We ran r²SCAN on Cu$_{2}$AlS$_{3}$ (Imm2) and found that its Drude plasma frequency in the a direction is 3.1 eV, its plasma energy ħω_p in the b direction is 2.1 eV and its c-axis plasma frequency is 2.3 eV.

We ran r²SCAN+rVV10 on Ba3Cu2Zn2As4 (P-3m1) (remark: may be too low, without LO-TO splitting) and found that its maximum phonon frequency is 201 1/cm.